Calculated properties

Formula	Space group	System	Theory	Remark	Result
Ti6TaIn5	Cmmm	(010) surface, 19.7 Å film	DFT (r2SCAN)	-	average distance from each atom to its closest neighbor 2.869 Å; film thickness t from the outermost nuclear positions 17.87 Å; minimum interatomic distance 2.716 Å
Fe2S2Tl (100)	#139	5.4 Å slab	DFT (PBEsol)	doubtful	average distance from each atom to its closest neighbor 2.370 Å; film thickness t from the outermost nuclear positions 5.117 Å; minimum interatomic distance 2.087 Å
ordered Cd0.25Zn0.75Te (010)	#8	4.4 Å slab	hybrid DFT (HSE06)	-	average distance from each atom to its closest neighbor 2.604 Å; film thickness t from the outermost nuclear positions 2.762 Å; minimum interatomic distance 2.576 Å
V5Ni	Cmmm	(010) surface, 12.0 Å film	DFT (r2SCAN)	-	average distance from each atom to its closest neighbor 2.452 Å; film thickness t from the outermost nuclear positions 9.916 Å; minimum interatomic distance 2.417 Å
In4Ti5 (110)	#139	7.1 Å slab	DFT (r2SCAN)	-	average distance from each atom to its closest neighbor 2.872 Å; film thickness t from the outermost nuclear positions 5.417 Å; minimum interatomic distance 2.820 Å
BiGa3 (0001)	#194	11.5 Å slab	DFT (PBEsol)	-	average distance from each atom to its closest neighbor 2.924 Å; film thickness t from the outermost nuclear positions 9.220 Å; minimum interatomic distance 2.788 Å
Ca6Pt5Au	Immm	(001) surface, 22.0 Å film	DFT (r2SCAN)	-	average distance from each atom to its closest neighbor 2.963 Å; film thickness t from the outermost nuclear positions 19.94 Å; minimum interatomic distance 2.865 Å
Mo5Nb2Ta (100)	#139	11.2 Å slab	DFT (r2SCAN)	-	average distance from each atom to its closest neighbor 2.712 Å; film thickness t from the outermost nuclear positions 8.995 Å; minimum interatomic distance 2.626 Å
Bi2Rh2Y (010)	#59	4.7 Å slab	DFT (r2SCAN)	-	average distance from each atom to its closest neighbor 2.690 Å; film thickness t from the outermost nuclear positions 2.637 Å; minimum interatomic distance 2.578 Å
FeMo4Nb5 (110)	#123	9.0 Å slab	DFT (PBEsol)	-	average distance from each atom to its closest neighbor 2.641 Å; film thickness t from the outermost nuclear positions 6.696 Å; minimum interatomic distance 2.425 Å
Au2Ca2La (101)	#127	7.6 Å slab	DFT (r2SCAN)	-	average distance from each atom to its closest neighbor 2.930 Å; film thickness t from the outermost nuclear positions 6.859 Å; minimum interatomic distance 2.813 Å
FO7Ta3 (010)	#65	10.7 Å slab	hybrid DFT (HSE06)	-	average distance from each atom to its closest neighbor 1.934 Å; film thickness t from the outermost nuclear positions 10.33 Å; minimum interatomic distance 1.869 Å
Cd3Cl2O2 (001)	#14	8.9 Å slab	hybrid DFT (HSE06)	-	average distance from each atom to its closest neighbor 2.250 Å; film thickness t from the outermost nuclear positions 8.779 Å; minimum interatomic distance 2.041 Å
ZrCuGe	P4/nmm	(001) surface, 20.0 Å film	DFT (r2SCAN)	-	average distance from each atom to its closest neighbor 2.594 Å; film thickness t from the outermost nuclear positions 17.50 Å; minimum interatomic distance 2.465 Å
Zr5NiZn4	P4/mmm	(101) surface, 9.6 Å film	DFT (r2SCAN)	-	average distance from each atom to its closest neighbor 2.739 Å; film thickness t from the outermost nuclear positions 9.547 Å; minimum interatomic distance 2.503 Å
V2W	P-3m1	(10-10) surface, 3.7 Å film	DFT (r2SCAN)	-	average distance from each atom to its closest neighbor 2.306 Å; film thickness t from the outermost nuclear positions 2.061 Å; minimum interatomic distance 2.174 Å
Ag2BeSe4Sn (100)	#82	5.9 Å slab	DFT (r2SCAN)	-	average distance from each atom to its closest neighbor 2.372 Å; film thickness t from the outermost nuclear positions 4.704 Å; minimum interatomic distance 2.201 Å
GaInTe3 (100)	#5	6.4 Å slab	hybrid DFT (HSE06)	-	average distance from each atom to its closest neighbor 2.645 Å; film thickness t from the outermost nuclear positions 5.665 Å; minimum interatomic distance 2.574 Å
Cd5SSeTe3	R3m	(11-20) surface, 6.7 Å film	DFT (r2SCAN)	-	average distance from each atom to its closest neighbor 2.652 Å; film thickness t from the outermost nuclear positions 5.100 Å; minimum interatomic distance 2.475 Å
Ba2InZn	-	slab cut parallel to the (110) plane, thickness ~14 Å, Sr replacing the outermost Ba atoms	DFT (PBEsol)	-	average distance from each atom to its closest neighbor 3.364 Å; thickness between the outermost atoms 11.34 Å; substituent–host nearest-neighbor distance in the film 3.310 Å
CrCoB	Fmmm	(110) surface, 7.1 Å film	DFT (r2SCAN)	doubtful	average distance from each atom to its closest neighbor 2.052 Å; film thickness t from the outermost nuclear positions 6.808 Å; minimum interatomic distance 1.929 Å
F6PdTl2 (10-11)	#164	10.4 Å slab	hybrid DFT (HSE06)	-	average distance from each atom to its closest neighbor 2.134 Å; film thickness t from the outermost nuclear positions 9.728 Å; minimum interatomic distance 1.894 Å
MgNbPt2 (110)	#123	10.1 Å slab	DFT (r2SCAN)	-	average distance from each atom to its closest neighbor 2.748 Å; film thickness t from the outermost nuclear positions 8.815 Å; minimum interatomic distance 2.717 Å
Co3Ga2V (110)	#123	11.4 Å slab	DFT (r2SCAN)	-	average distance from each atom to its closest neighbor 2.421 Å; film thickness t from the outermost nuclear positions 10.03 Å; minimum interatomic distance 2.356 Å